{"formula": "YAs", "case": "film, in (001) orientation,, ca. 12 Å thick, outermost yttrium exchanged for scandium", "xc": "GGA-PBE", "mean distance to the closest neighbouring atom [angstrom]": 2.780, "vertical height h between the lowest and highest atoms [angstrom]": 8.727, "nearest-neighbor distance between a substituted site and the rest of the film [angstrom]": 2.668}
{"formula": "CdGeAs2", "case": "film, in (110) orientation,, ~8 Å thick, indexed on the ordered crystal's axes, outermost As replaced by Bi", "xc": "GGA-PBEsol", "mean distance to the closest neighbouring atom [angstrom]": 2.503, "vertical height h between the lowest and highest atoms [angstrom]": 8.048, "nearest-neighbor distance between a substituted site and the rest of the film [angstrom]": 2.621}
{"formula": "TaVP2", "sg": "Imm2", "case": "(010) face, 9.9 Å thick film", "xc": "GGA-PBE", "mean distance to the closest neighbouring atom [angstrom]": 2.414, "vertical distance between the film's topmost and bottommost nuclei [angstrom]": 8.364, "minimum nearest-neighbour distance [angstrom]": 2.360}
{"formula": "dhcp Cu", "case": "(0001) face, 18.7 Å thick film", "xc": "GGA-PBEsol", "mean distance to the closest neighbouring atom [angstrom]": 2.514, "vertical distance between the film's topmost and bottommost nuclei [angstrom]": 16.45, "minimum nearest-neighbour distance [angstrom]": 2.509}
{"formula": "CoNiAl2", "case": "film, in (110) orientation,, ca. 10 Å thick, outermost aluminum exchanged for manganese", "xc": "GGA-PBE", "mean distance to the closest neighbouring atom [angstrom]": 2.446, "vertical height h between the lowest and highest atoms [angstrom]": 8.260, "nearest-neighbor distance between a substituted site and the rest of the film [angstrom]": 2.477}
{"formula": "PbSn3O8", "sg": "Cmmm", "case": "(010) face, 10.4 Å thick film", "xc": "GGA-PBE", "mean distance to the closest neighbouring atom [angstrom]": 2.068, "vertical distance between the film's topmost and bottommost nuclei [angstrom]": 9.586, "minimum nearest-neighbour distance [angstrom]": 2.013}
{"formula": "Ga3AlP2As2", "sg": "Cm", "case": "(010) face, 7.9 Å thick film", "xc": "GGA-PBEsol", "mean distance to the closest neighbouring atom [angstrom]": 2.363, "vertical distance between the film's topmost and bottommost nuclei [angstrom]": 6.611, "minimum nearest-neighbour distance [angstrom]": 2.329}
{"formula": "chalcopyrite ZnGeP2", "sg": "I-42d", "case": "(110) face, 3.9 Å thick film", "xc": "GGA-PBE", "mean distance to the closest neighbouring atom [angstrom]": 2.279, "vertical distance between the film's topmost and bottommost nuclei [angstrom]": 2.717, "minimum nearest-neighbour distance [angstrom]": 2.261}
{"formula": "Ga2AlAs3", "sg": "I-4m2", "case": "(100) face, 8.1 Å thick film", "xc": "GGA-PBE", "mean distance to the closest neighbouring atom [angstrom]": 2.472, "vertical distance between the film's topmost and bottommost nuclei [angstrom]": 6.635, "minimum nearest-neighbour distance [angstrom]": 2.449}
{"formula": "Pb3Sn2S4Se", "sg": "R3m", "case": "(11-20) surface, 8.5 Å film", "xc": "GGA-PBE", "mean distance to the closest neighbouring atom [angstrom]": 2.714, "vertical distance between the film's topmost and bottommost nuclei [angstrom]": 6.675, "minimum nearest-neighbour distance [angstrom]": 2.626}
{"formula": "CuCrS2", "sg": "R3m", "case": "(11-20) surface, 5.2 Å film", "xc": "r²SCAN", "mean distance to the closest neighbouring atom [angstrom]": 2.245, "vertical distance between the film's topmost and bottommost nuclei [angstrom]": 3.667, "minimum nearest-neighbour distance [angstrom]": 2.176}
{"formula": "ZrHfO4", "sg": "I-4m2", "case": "(100) face, 4.0 Å thick film", "xc": "GGA-PBE", "mean distance to the closest neighbouring atom [angstrom]": 2.007, "vertical distance between the film's topmost and bottommost nuclei [angstrom]": 3.861, "minimum nearest-neighbour distance [angstrom]": 1.952}
{"formula": "InAlSbAs", "sg": "P3m1", "case": "(11-20) face, 10.9 Å thick film", "xc": "GGA-PBE", "mean distance to the closest neighbouring atom [angstrom]": 2.568, "vertical distance between the film's topmost and bottommost nuclei [angstrom]": 9.289, "minimum nearest-neighbour distance [angstrom]": 2.427}
{"formula": "AlInO3", "sg": "P6_3/mmc", "case": "(10-10) face, 11.4 Å thick film", "xc": "r²SCAN", "mean distance to the closest neighbouring atom [angstrom]": 1.909, "vertical distance between the film's topmost and bottommost nuclei [angstrom]": 10.52, "minimum nearest-neighbour distance [angstrom]": 1.747}
{"formula": "W2MoGeSi5", "sg": "Cm", "case": "(010) face, 6.8 Å thick film", "xc": "GGA-PBEsol", "mean distance to the closest neighbouring atom [angstrom]": 2.544, "vertical distance between the film's topmost and bottommost nuclei [angstrom]": 4.963, "minimum nearest-neighbour distance [angstrom]": 2.497}
{"formula": "β-Ge3N4", "sg": "P6_3/m", "case": "(0001) face, 4.7 Å thick film", "xc": "GGA-PBE", "mean distance to the closest neighbouring atom [angstrom]": 1.815, "vertical distance between the film's topmost and bottommost nuclei [angstrom]": 3.850, "minimum nearest-neighbour distance [angstrom]": 1.762}
{"formula": "TaW", "sg": "Pm-3m", "case": "(110) surface, 11.5 Å film", "xc": "GGA-PBE", "mean distance to the closest neighbouring atom [angstrom]": 2.766, "vertical distance between the film's topmost and bottommost nuclei [angstrom]": 9.079, "minimum nearest-neighbour distance [angstrom]": 2.752}
{"formula": "Bi3Sb3Se3Te2S4", "case": "two-dimensional crystal", "xc": "GGA-PBEsol", "mean distance to the closest neighbouring atom [angstrom]": 2.779, "vertical height h between the lowest and highest atoms [angstrom]": 7.453, "lattice parameter a [angstrom]": 6.989, "b-axis lattice constant [angstrom]": 12.13, "average distance d_avg from Te to the 3 nearest atoms [angstrom]": 3.000, "average distance d_avg from S to the 3 nearest atoms [angstrom]": 2.691}
{"formula": "o-HfO2", "sg": "Pca2_1", "case": "(010) face, 10.0 Å thick film", "xc": "GGA-PBEsol", "mean distance to the closest neighbouring atom [angstrom]": 2.043, "vertical distance between the film's topmost and bottommost nuclei [angstrom]": 9.181, "minimum nearest-neighbour distance [angstrom]": 1.959}
{"formula": "Sc2SeTe2", "sg": "R3m", "case": "sheet, 2 layers", "xc": "PBE+D3(BJ)", "mean distance to the closest neighbouring atom [angstrom]": 2.775, "vertical height h between the lowest and highest atoms [angstrom]": 16.44, "average layer spacing d_avg [angstrom]": 9.736}
{"formula": "delta-Al3Ni2", "case": "(10-10) face, 7.0 Å thick film", "xc": "GGA-PBE", "mean distance to the closest neighbouring atom [angstrom]": 2.381, "vertical distance between the film's topmost and bottommost nuclei [angstrom]": 5.602, "minimum nearest-neighbour distance [angstrom]": 2.326}
{"formula": "PtNiSi2", "sg": "P4mm", "case": "(110) face, 4.6 Å thick film", "xc": "GGA-PBEsol", "mean distance to the closest neighbouring atom [angstrom]": 2.334, "vertical distance between the film's topmost and bottommost nuclei [angstrom]": 2.587, "minimum nearest-neighbour distance [angstrom]": 2.272}
{"formula": "rocksalt ZrN", "sg": "Fm-3m", "case": "(001) face, 6.9 Å thick film", "xc": "GGA-PBE", "mean distance to the closest neighbouring atom [angstrom]": 2.228, "vertical distance between the film's topmost and bottommost nuclei [angstrom]": 4.747, "minimum nearest-neighbour distance [angstrom]": 2.157}
{"formula": "W3Ge2Si4", "sg": "Fmm2", "case": "(010) surface, 13.9 Å film", "xc": "GGA-PBE", "mean distance to the closest neighbouring atom [angstrom]": 2.570, "vertical distance between the film's topmost and bottommost nuclei [angstrom]": 12.05, "minimum nearest-neighbour distance [angstrom]": 2.488}